Calculated properties

TiZrSi2 (Pmn2_1, orthorhombic), (1 0 0) facet, 7.4 Å film | r²SCAN (remark: doubtful: it includes the strain energy of another functional's geometry) | γ_surf 1.92 J m-2
La3YO6 (Cm) | MS-PBEl (remark: doubtful) | direction-averaged hole mass mh (harmonic mean) 2.290 mₑ
NiScLaS3 (P2_1/m, monoclinic), neutral Ni vacancy, 24-atom cell | mBEEF | computed energy separation between the highest filled and lowest empty states 0.000 eV
Co4ScSb2 (P4_2/mnm, tetragonal) | LDA (remark: doubtful: it includes the strain energy of another functional's geometry) | heat of formation -0.20 eV/atom
AgTeF6 (P-31c), O substituting for F, 1 in 24 | SOGGA | N(E) within ~0.4 eV of EF 0.162 states/eV per atom
Ru2ZrSiGe (I4mm, tetragonal) | r²SCAN | N(E) within ~0.4 eV of EF 0.404 states/eV per atom | G_Hill 76.76 GPa | polycrystalline Young's modulus (Hill) 203.0 GPa | mixing energy relative to ZrRu2Si2 and ZrRu2Ge2 in the I4/mmm structure -6.835 meV/atom | Poisson's ratio (Hill) 0.322 | polycrystalline longitudinal elastic wave velocity vl 5.990 km/s
Sn2In2Cu (C2/c, monoclinic), neutral Sn self-interstitial, 30-atom cell, from the pure elements | SevenNet-l3i5 (machine-learned potential) | formation enthalpy 0.75 eV
Co2FeAl (Fm-3m), Ru substituting for Co, 25% Ru | HSE (remark: doubtful: the cells may be in different spin or electronic states, so their differences needn't come from the stated change) | N(E) within ~0.4 eV of EF 0.327 states/eV per atom | DOS spin polarization near EF -27.60 % | total magnetic moment per cell 10.15 μ_B | largest local spin magnetic moment μ_spin 3.306 μ_B
Sm2O3 (P-3m1), (0001) surface, 11.5 Å film | GGA-PBEsol | WF 4.68 eV [experimental value: Sm2O3 (phase not stated): work function = 2.8 eV (thermionic)]
Al6Ni2CoRu3 (Amm2, orthorhombic), Ag atom occupying a Ru lattice site (next to 8 Al, 2 Co, 1 Ni and 3 Ru), 1 in 6 | MACE-MPA-0 (machine-learned potential) | energy of substitution 1.33 eV
HgS (Pmmn), (100) surface, 8.4 Å film | GGA-PBEsol | conduction band minimum below the vacuum level 4.86 eV
ZnPt2Sc (I-4m2, tetragonal), neutral Pt-on-Sc antisite defect, 36-atom cell, from the pure elements | PET-MAD-S 1.6 (machine-learned potential) | formation enthalpy 2.64 eV
AuCu3-type YTl3 (Pm-3m), neutral Y-on-Tl antisite, 32-atom cell, Tl-rich | MACE-MPA-0 (machine-learned potential) | formation enthalpy 0.96 eV
ScInGaN3 (P3m1), neutral Ga vacancy (site 2 of 2), 36-atom cell | r²SCAN | total magnetic moment per cell 3 μ_B | largest local spin magnetic moment μ_spin 0.725 μ_B
RhNbZr2 (P4/mmm, tetragonal), (1 1 0) facet, 4.7 Å film | HSE | WF 3.82 eV
AlGaPdRu (Pmmm, orthorhombic), neutral Ru-on-Pd antisite defect, 32-atom cell | r²SCAN | average nearest-neighbor outward relaxation at the defect site -0.057 Å | greatest distance moved by any host atom 0.060 Å